formula & symmetry & system & method & result & observed \\
\hline
CdZn4S5 & R3m & -1.2% biaxial strain in the (10-10) plane & GGA-PBEsol & average volume per atom 20.0 Å^3/atom & - \\
CsCl-type potassium chloride & - & - & GW (G₀W₀@PBE) & computed min. direct gap 7.848 eV & KCl (NaCl structure, Fm-3m): band gap 8.5 eV (approximate value) \\